| crystal | case | theory | remark | segregation energy from an interstitial site in bulk Mo (negative if bound) [eV] |
|---|---|---|---|---|
| B at the Σ11 (332)[1-10] STGB in bcc Mo | substituting for Mo 0.7 Å from the boundary plane, one solute atom per 0.93 nm² | r2SCAN | this method missed its lab check | -1.48 |